Computed values

Q: What does optPBE-vdW give for a (001)-oriented orthorhombic Br5Fr4Rb surface (space group No. 71) (d_slab = 12.8 Å) (remark: doubtful: it includes the strain energy of another functional's geometry)?
A: The E_surf is 0.3 J/m^2.

Task: estimate the optB88-vdW result for a (110)-oriented orthorhombic BaO2Zn surface (space group No. 33) (d_slab = 9.6 Å) (remark: doubtful: it includes the strain energy of another functional's geometry).
Answer: E_surf 0.8 J/m^2

Task: estimate the optB88-vdW result for a (110)-oriented tetragonal Ga2LaY surface (space group No. 123) (d_slab = 15.3 Å) (remark: doubtful: it includes the strain energy of another functional's geometry).
Answer: E_surf 1.1 J/m^2

Task: estimate the EAM (force field) result for the (010) surface of FePt3Ni4 (space group Immm) (7.5 Å film).
Answer: E_surf 2.5 J/m^2

Q: What does PET-OMat-S (machine-learned potential) give for a (11-20)-oriented hexagonal GaMgZn surface (space group No. 187) (d_slab = 6.5 Å)?
A: The E_surf is 0.7 J/m^2.

Q: What does r2SCAN meta-GGA give for a (110)-oriented half-Heusler RuSbZr surface (d_slab = 15.5 Å)?
A: The E_surf is 1.4 J/m^2.

Task: estimate the DFT (PBEsol) result for the (100) surface of IrAlO4 (space group Cmmm) (12.4 Å film).
Answer: E_surf 2.4 J/m^2

Q: What does PET-OMat-S (machine-learned potential) give for the (110) surface of NbWO4 (space group I41md) (9.8 Å film)?
A: The E_surf is 1.0 J/m^2.

Task: estimate the DFT-LDA result for a (11-20)-oriented trigonal Ag5PdSn2 surface (space group No. 156) (d_slab = 4.6 Å) (remark: doubtful: it includes the strain energy of another functional's geometry).
Answer: E_surf 1.1 J/m^2

Q: What does r2SCAN+D3(BJ)-ATM give for the (110) surface of TiV2 (space group I4/mmm) (6.4 Å film)?
A: The E_surf is 2.7 J/m^2.

Task: estimate the DFT-LDA result for a (11-20)-oriented hexagonal InMg2Ni3 surface (space group No. 194) (d_slab = 7.6 Å) (remark: doubtful: it includes the strain energy of another functional's geometry).
Answer: E_surf 1.6 J/m^2

Q: What does PET-OMat-S+D3(BJ) (machine-learned potential) give for a (110)-oriented cubic F6K2NaRh surface (space group No. 225) (d_slab = 5.9 Å)?
A: The E_surf is 0.6 J/m^2.

Q: What does TM give for a (100)-oriented tetragonal AlGaS4Sr surface (space group No. 125) (d_slab = 11.0 Å) (remark: doubtful: it includes the strain energy of another functional's geometry)?
A: The E_surf is 0.4 J/m^2.

Task: estimate the r2SCAN meta-GGA result for a (010)-oriented orthorhombic ClGdO3Se surface (space group No. 62) (d_slab = 7.0 Å).
Answer: E_surf 0.4 J/m^2

Task: estimate the DFT (PBEsol) result for a (11-20)-oriented rhombohedral CoLa2NiO6 surface (space group No. 148) (d_slab = 10.9 Å) (remark: doubtful).
Answer: E_surf 1.1 J/m^2

Q: What does DFT (PBEsol) give for a (101)-oriented tetragonal Mg2ScY3 surface (space group No. 123) (d_slab = 3.5 Å)?
A: The E_surf is 1.2 J/m^2.